Simulation summary

[r²SCAN+D4] orthorhombic Ra2PO2N2H in P2_12_12_1: crystallographic density D_x = 7.33 g/cc, signed distance to the hull of all other phases (positive above) = -37 meV atom⁻¹
[GGA-PBEsol] Ta6PdTe in Cmcm: crystallographic density D_x = 14.48 g/cc, signed distance to the hull of all other phases (positive above) = 76 meV atom⁻¹, density of states at the Fermi level = 0.81 per eV per atom
[r²SCAN] triclinic Sc4Hf3O12 in P-1: crystallographic density D_x = 6.73 g/cc, signed distance to the hull of all other phases (positive above) = 102 meV atom⁻¹, atomisation energy per atom = 7.38 eV/atom
[r²SCAN+rVV10] orthorhombic ordered Hg0.8Cd0.2Te in Ima2: crystallographic density D_x = 6.58 g/cc, signed distance to the hull of all other phases (positive above) = 68 meV atom⁻¹, atomisation energy per atom = 1.85 eV/atom
[r²SCAN+rVV10] orthorhombic CuMgZn10S11Cl in Pmc2_1: crystallographic density D_x = 3.98 g/cc, signed distance to the hull of all other phases (positive above) = 36 meV atom⁻¹, atomisation energy per atom = 3.40 eV/atom
[GGA-PBEsol] hexagonal Y3O2 in P6_3/mmc: crystallographic density D_x = 4.64 g/cc, signed distance to the hull of all other phases (positive above) = 85 meV atom⁻¹, density of states at the Fermi level = 0.39 per eV per atom
[r²SCAN] orthorhombic Ba8Hf3Ta4O24 in Cmmm: crystallographic density D_x = 7.98 g/cc, signed distance to the hull of all other phases (positive above) = 20 meV atom⁻¹, atomisation energy per atom = 6.90 eV/atom
[r²SCAN+rVV10] orthorhombic BiFeS3 in Pcca: crystallographic density D_x = 5.03 g/cc, signed distance to the hull of all other phases (positive above) = 125 meV atom⁻¹, atomisation energy per atom = 3.72 eV/atom
[r²SCAN] Ba2PdPt in P21/m: crystallographic density D_x = 7.97 g/cc, signed distance to the hull of all other phases (positive above) = 19 meV atom⁻¹, atomisation energy per atom = 4.19 eV/atom, density of states at the Fermi level = 0.13 per eV per atom
[r²SCAN] tetragonal Li2CdGeS4 in I-4: crystallographic density D_x = 3.16 g/cc, signed distance to the hull of all other phases (positive above) = 10 meV atom⁻¹, atomisation energy per atom = 3.48 eV/atom
[r²SCAN] Zr4Ge4Si in Pmmn: crystallographic density D_x = 6.87 g/cc, signed distance to the hull of all other phases (positive above) = 37 meV atom⁻¹, atomisation energy per atom = 5.55 eV/atom, density of states at the Fermi level = 0.26 per eV per atom
[r²SCAN+rVV10] orthorhombic Mg2SnSe4 in Cmmm: crystallographic density D_x = 4.92 g/cc, signed distance to the hull of all other phases (positive above) = 4 meV atom⁻¹, atomisation energy per atom = 3.57 eV/atom
[r²SCAN+rVV10] tetragonal KTl2In3Te2Se4 in I4/mcm: crystallographic density D_x = 6.35 g/cc, signed distance to the hull of all other phases (positive above) = 8 meV atom⁻¹, atomisation energy per atom = 3.18 eV/atom
[r²SCAN0] rhombohedral Pd8BrF15 in R3: crystallographic density D_x = 6.42 g/cc, signed distance to the hull of all other phases (positive above) = 57 meV atom⁻¹
[GGA-PBEsol] orthorhombic MgPdPtPb in Cmcm: crystallographic density D_x = 12.21 g/cc, signed distance to the hull of all other phases (positive above) = 81 meV atom⁻¹, density of states at the Fermi level = 0.34 per eV per atom
[r²SCAN+rVV10] Na2MgHfTe4 in P2/m: crystallographic density D_x = 5.56 g/cc, signed distance to the hull of all other phases (positive above) = 13 meV atom⁻¹, atomisation energy per atom = 3.66 eV/atom
[r²SCAN] tetragonal Ba2Y2Sc6In4O3 in I4/mmm: crystallographic density D_x = 5.28 g/cc, signed distance to the hull of all other phases (positive above) = 51 meV atom⁻¹, atomisation energy per atom = 4.66 eV/atom, density of states at the Fermi level = 0.31 per eV per atom
[r²SCAN] cubic Co2TiGa in Fm-3m: crystallographic density D_x = 7.95 g/cc, signed distance to the hull of all other phases (positive above) = -78 meV atom⁻¹, atomisation energy per atom = 4.74 eV/atom, density of states at the Fermi level = 0.26 per eV per atom
[r²SCAN] monoclinic CuNbO3 in C2/m: crystallographic density D_x = 4.93 g/cc, signed distance to the hull of all other phases (positive above) = 32 meV atom⁻¹, atomisation energy per atom = 5.91 eV/atom
[r²SCAN] monoclinic LiP3H2 in Cc: crystallographic density D_x = 1.66 g/cc, signed distance to the hull of all other phases (positive above) = 33 meV atom⁻¹, atomisation energy per atom = 2.96 eV/atom
[r²SCAN] SrGeO3 in I41/a: crystallographic density D_x = 5.15 g/cc, signed distance to the hull of all other phases (positive above) = 71 meV atom⁻¹, atomisation energy per atom = 5.29 eV/atom; vs experiment: SrGeO3 (triclinic, P-1): density 4.47 g/cm³ (direct density measurement)
[r²SCAN+rVV10] CsTi6SnBi3 in C2/m: crystallographic density D_x = 7.29 g/cc, signed distance to the hull of all other phases (positive above) = -11 meV atom⁻¹, atomisation energy per atom = 4.14 eV/atom, density of states at the Fermi level = 0.58 per eV per atom
[GGA-PBEsol] hexagonal Hf6Sn3C4 in P6_3/mmc: crystallographic density D_x = 11.62 g/cc, signed distance to the hull of all other phases (positive above) = 20 meV atom⁻¹, density of states at the Fermi level = 0.30 per eV per atom
[r²SCAN] tetragonal CaZn2Sc11S10 in P4/nmm: crystallographic density D_x = 3.69 g/cc, signed distance to the hull of all other phases (positive above) = 62 meV atom⁻¹, atomisation energy per atom = 5.09 eV/atom, density of states at the Fermi level = 0.37 per eV per atom
[r²SCAN+rVV10] Ti2PTe2 in P63/mmc: crystallographic density D_x = 5.71 g/cc, signed distance to the hull of all other phases (positive above) = 58 meV atom⁻¹, atomisation energy per atom = 4.66 eV/atom, density of states at the Fermi level = 0.49 per eV per atom
[HSE] trigonal Sr7BeMn16F48 in P31m: crystallographic density D_x = 3.62 g/cc, signed distance to the hull of all other phases (positive above) = 53 meV atom⁻¹
[r²SCAN] tetragonal Fe4BP2 in I4/mcm: crystallographic density D_x = 6.43 g/cc, signed distance to the hull of all other phases (positive above) = 152 meV atom⁻¹, atomisation energy per atom = 4.73 eV/atom, density of states at the Fermi level = 0.25 per eV per atom
[r²SCAN] Sc8ThSi2S9 in C2/m: crystallographic density D_x = 3.68 g/cc, signed distance to the hull of all other phases (positive above) = 69 meV atom⁻¹, atomisation energy per atom = 5.59 eV/atom, density of states at the Fermi level = 0.26 per eV per atom
[r²SCAN+rVV10] hexagonal VS (vanadium monosulfide) in P6_3/mmc: crystallographic density D_x = 4.46 g/cc, signed distance to the hull of all other phases (positive above) = -95 meV atom⁻¹, atomisation energy per atom = 5.34 eV/atom; vs experiment: density 4.89 g/cm³ (hexagonal, theoretical density)
[r²SCAN] orthorhombic ScTa3O9 in Pmc2_1: crystallographic density D_x = 7.53 g/cc, signed distance to the hull of all other phases (positive above) = 29 meV atom⁻¹, atomisation energy per atom = 7.35 eV/atom
[r²SCAN] rhombohedral NaTaO3 (sodium tantalum oxide) in R-3c: crystallographic density D_x = 7.08 g/cc, atomisation energy per atom = 6.41 eV/atom; vs experiment: NaTaO3 (perovskite type, Pnma): density 7.119 g/cm³ (X-ray cell volume)
[r²SCAN+rVV10] cubic Ba6RuTe2 in Fm-3m: crystallographic density D_x = 5.62 g/cc, atomisation energy per atom = 3.47 eV/atom, density of states at the Fermi level = 0.791 per eV per atom